Simulation summary

compound & space group & theory & spin splitting ΔE$_{VB}$ [meV] & valence-band spin-splitting coefficient α [eV Å] & conduction band spin-splitting energy [meV] & conduction-band spin-splitting coefficient α [eV Å] \\
\hline
Li$_3$Tl$_2$I$_5$ & C2/m, #12 & r²SCAN + spin-orbit coupling & 0.00 & 0.00 & 0.00 & 0.00 \\